DFT results

With DFT (r2SCAN), we obtain for fluorite-type lutetium dihydride a DOS within ~0.2 eV of E$_F$ of 0.181 states/eV per atom, an avg. Fermi velocity v$_F$ of 7.694 10⁵ m/s, a direction-averaged Drude plasma frequency of 5.266 eV and a ρ × λ (directional average) of 13.93 10⁻¹⁶ Ω m².
With RPBE, we obtain for InTiAlP$_3$ [P3m1] a DOS within ~0.2 eV of E$_F$ of 0.418 states/eV per atom, a spin polarization P close to the Fermi level of 71.19 % and a maximum local spin moment of 0.606 μB.
With revPBE, we obtain for hexagonal close-packed titanium (-1.5% (0001) biaxial strain) a DOS within ~0.2 eV of E$_F$ of 1.030 states/eV per atom and an avg. Fermi velocity v$_F$ of 2.822 10⁵ m/s.
Calculations on δ′-NbN [P63/mmc] (at 12 GPa) with RPBE yield a DOS within ~0.2 eV of E$_F$ of 0.205 states/eV per atom and an avg. Fermi velocity v$_F$ of 4.464 10⁵ m/s.
With rev-vdW-DF2, we obtain for TaMo$_3$ [Cmmm] a DOS within ~0.2 eV of E$_F$ of 0.483 states/eV per atom and an avg. Fermi velocity v$_F$ of 7.100 10⁵ m/s.
With DFT (PBEsol), we obtain for WMo2 [I4/mmm] a DOS within ~0.2 eV of E$_F$ of 0.560 states/eV per atom, an avg. Fermi velocity v$_F$ of 7.243 10⁵ m/s, a Voigt–Reuss–Hill shear modulus of 136.7 GPa, a Hill-averaged Young's modulus of 355.4 GPa, an elastic tensor component C$_{11}$ of 514.0 GPa and an elastic tensor component C$_{12}$ of 188.0 GPa.
With TPSS, we obtain for HfZrMo$_2$N$_4$ [P4/mmm] a DOS within ~0.2 eV of E$_F$ of 0.647 states/eV per atom.
In the lab, unstrained Ag (Fm-3m) shows a plasma energy of 9.1 eV (Drude model parameter). Calculations on hcp Ag [P63/mmc] (+2% uniaxial strain along [1-100]) with revPBE yield a DOS within ~0.2 eV of E$_F$ of 0.289 states/eV per atom, an avg. Fermi velocity v$_F$ of 13.38 10⁵ m/s, a direction-averaged Drude plasma frequency of 8.918 eV, a ρ × λ (directional average) of 8.718 10⁻¹⁶ Ω m² and a tension-positive uniaxial stress of 1.766 GPa.
With DFT (PBE), we obtain for B2 ruthenium aluminide [Pm-3m] a DOS within ~0.2 eV of E$_F$ of 0.807 states/eV per atom, a direction-averaged Drude plasma frequency of 7.696 eV and a ρ × λ (directional average) of 5.607 10⁻¹⁶ Ω m².
With DFT (LDA), we obtain for PtAg [P4/mmm] (on the lattice of PtZn) a DOS within ~0.2 eV of E$_F$ of 0.804 states/eV per atom, an avg. Fermi velocity v$_F$ of 4.672 10⁵ m/s, a direction-averaged Drude plasma frequency of 7.462 eV, an unscreened plasma energy in the basal plane of 7.434 eV, an intraband plasma frequency ω$_p$ (E ∥ c) of 7.517 eV and a ρ × λ (directional average) of 6.950 10⁻¹⁶ Ω m².
With DFT (PBE), we obtain for δ-AuSn [P6$_3$/mmc] a DOS within ~0.2 eV of E$_F$ of 0.326 states/eV per atom and an avg. Fermi velocity v$_F$ of 11.52 10⁵ m/s.
With DFT (r2SCAN), we obtain for LuPO$_3$ [R-3c] (fixed LuBO$_3$ cell) a DOS within ~0.2 eV of E$_F$ of 0.637 states/eV per atom.
Calculations on NbW2 [P-3m1] with DFT (r2SCAN) yield a DOS within ~0.2 eV of E$_F$ of 0.415 states/eV per atom, an avg. Fermi velocity v$_F$ of 8.177 10⁵ m/s, a direction-averaged Drude plasma frequency of 7.552 eV, an unscreened plasma energy in the basal plane of 7.582 eV, an intraband plasma frequency ω$_p$ (E ∥ c) of 7.492 eV and a ρ × λ (directional average) of 8.376 10⁻¹⁶ Ω m².
Calculations on TaMoCAs [P3m1] with AM05 yield a DOS within ~0.2 eV of E$_F$ of 0.378 states/eV per atom and an avg. Fermi velocity v$_F$ of 3.218 10⁵ m/s.
With revPBE+D3(BJ), we obtain for LaAlGe (lanthanum aluminum germanide) [I4$_1$md] (+1.2% (001) biaxial strain) (remark: doubtful) a DOS within ~0.2 eV of E$_F$ of 0.201 states/eV per atom.
Calculations on MgPt [P-6m2] with DFT (PBEsol) yield a DOS within ~0.2 eV of E$_F$ of 0.461 states/eV per atom, an avg. Fermi velocity v$_F$ of 8.055 10⁵ m/s, a Voigt–Reuss–Hill shear modulus of 42.76 GPa, a Hill-averaged Young's modulus of 116.0 GPa, an elastic tensor component C$_{11}$ of 168.3 GPa and an elastic tensor component C$_{12}$ of 115.4 GPa.
With DFT (r2SCAN), we obtain for B2 CoAl [Pm-3m] (+0.75% biaxial strain in the (111) plane) a DOS within ~0.2 eV of E$_F$ of 0.366 states/eV per atom, an avg. Fermi velocity v$_F$ of 3.193 10⁵ m/s, a direction-averaged Drude plasma frequency of 3.824 eV, an unscreened plasma energy in the basal plane of 3.825 eV, an intraband plasma frequency ω$_p$ (E ∥ c) of 3.824 eV and a ρ × λ (directional average) of 19.40 10⁻¹⁶ Ω m².
With rSCAN, we obtain for alpha-Ta2C [P-3m1] a DOS within ~0.2 eV of E$_F$ of 0.230 states/eV per atom and an avg. Fermi velocity v$_F$ of 4.527 10⁵ m/s.
With DFT (PBEsol), we obtain for CaZn$_2$Sb$_2$ [P-3m1] (-1.5% (0001) biaxial strain) a DOS within ~0.2 eV of E$_F$ of 0.033 states/eV per atom, an E$_{strain}$ of 3.790 meV/atom and a half-trace of the in-plane stress tensor (compression negative) of -1.704 GPa.
Calculations on beta-LiPb with DFT (PBEsol) yield a DOS within ~0.2 eV of E$_F$ of 0.339 states/eV per atom, an avg. Fermi velocity v$_F$ of 14.19 10⁵ m/s, a Voigt–Reuss–Hill shear modulus of 14.80 GPa, a Hill-averaged Young's modulus of 39.08 GPa, an elastic tensor component C$_{11}$ of 51.97 GPa and an elastic tensor component C$_{12}$ of 28.46 GPa.
Calculations on ReP2 [P63/mmc] with DFT (r2SCAN) yield a DOS within ~0.2 eV of E$_F$ of 0.428 states/eV per atom.
With LDA (VWN)+SOC, we obtain for Al$_2$Pt [I4/mmm] a DOS within ~0.2 eV of E$_F$ of 0.243 states/eV per atom and an avg. Fermi velocity v$_F$ of 9.253 10⁵ m/s.
Calculations on CdBi$_2$O$_6$ [P-31m] with DFT (PBEsol) yield a DOS within ~0.2 eV of E$_F$ of 0.328 states/eV per atom, a Voigt–Reuss–Hill shear modulus of 36.17 GPa, a Hill-averaged Young's modulus of 97.05 GPa, an elastic tensor component C$_{11}$ of 199.7 GPa, an elastic tensor component C$_{12}$ of 117.5 GPa and an elastic tensor component C$_{13}$ of 67.94 GPa.
With rSCAN, we obtain for LiAg [Pm-3m] (fixed ScAg cell) a DOS within ~0.2 eV of E$_F$ of 0.292 states/eV per atom.